Calculated properties

orthorhombic Rh5Zr3 (space group No. 63) by r²SCAN -> volumetric mass density 9.95 g/cm^3, decomposition energy (negative if stable) -31 meV per atom, energy of cohesion 6.40 eV per atom, total density of states (TDOS) at E_F 0.36 per eV per atom
cubic NiFeLi2H6 (space group No. 225), ISPIN = 1 by r²SCAN -> volumetric mass density 3.38 g/cm^3, energy of cohesion 2.76 eV per atom, total density of states (TDOS) at E_F 0.414 per eV per atom
hexagonal NiAcSb (space group No. 194) by r²SCAN -> volumetric mass density 8.77 g/cm^3, decomposition energy (negative if stable) 101 meV per atom, energy of cohesion 4.48 eV per atom, total density of states (TDOS) at E_F 0.34 per eV per atom
cubic HgTi3C (space group No. 221) by GGA-PBEsol -> volumetric mass density 8.10 g/cm^3, total density of states (TDOS) at E_F 0.79 per eV per atom
cubic NiLiRbF6 (space group No. 216) by r2SCAN+U -> volumetric mass density 3.57 g/cm^3, decomposition energy (negative if stable) 85 meV per atom
tetragonal Sn3CdK (space group No. 107) by r²SCAN -> volumetric mass density 5.47 g/cm^3, decomposition energy (negative if stable) 26 meV per atom, energy of cohesion 2.50 eV per atom, total density of states (TDOS) at E_F 0.27 per eV per atom
monoclinic Be2Li3I7 (space group No. 12) by r2SCAN+rVV10 -> volumetric mass density 4.18 g/cm^3, decomposition energy (negative if stable) 42 meV per atom, energy of cohesion 2.87 eV per atom
monoclinic RbSbCl2F2 (space group No. 11) by r²SCAN -> volumetric mass density 3.41 g/cm^3, energy of cohesion 3.37 eV per atom
ScAl2C2 (space group P-3m1) by r²SCAN -> volumetric mass density 3.51 g/cm^3, decomposition energy (negative if stable) 90 meV per atom, energy of cohesion 5.73 eV per atom, total density of states (TDOS) at E_F 0.21 per eV per atom
K2LuZn3Ge3 (space group P3m1) by GGA-PBEsol -> volumetric mass density 5.10 g/cm^3, total density of states (TDOS) at E_F 0.29 per eV per atom
V3MoH4 (space group C2/m) by r²SCAN -> volumetric mass density 6.40 g/cm^3, decomposition energy (negative if stable) 110 meV per atom, energy of cohesion 3.76 eV per atom, total density of states (TDOS) at E_F 0.45 per eV per atom
monoclinic LiP4 (space group No. 12) by r²SCAN -> volumetric mass density 2.20 g/cm^3, decomposition energy (negative if stable) 89 meV per atom, energy of cohesion 3.25 eV per atom